Calculated properties

According to GGA-PBEsol, a Cu_Zn center in ScZnAlO₄ (R3m) (1 in 4) has a substitution energy of 2.6 eV.